Calculated properties

Within DFT-HSE06, a near-interface O_i at the GaN(0001)/Al2O3 interface (5.9 Å into the GaN from interface 1, the Ga face, (0001), of GaN against Al2O3, bonded to 4 Ga at charge +2, bonded to 3 Ga + 1 N at charge 0, Fermi level at the VBM of GaN, against O2 molecules) (remark: one site in one model; not checked against measurements) is found to have an E_f (q = 0) of 1.87 eV.
Within optB88-vdW//rev-vdW-DF2, C2H5 adsorbed on Ir(111) with a precoverage of 2.9 PF3 nm⁻² (1.03 nm² surface supercell) (remark: the same calculation in rev-vdW-DF2 missed its lab check on clean surfaces) is found to have an E_f (vs. CH4(g), H2(g)) of 0.67 eV and a coverage-induced change in adsorption energy from the clean surface (positive if weaker) of -0.08 eV.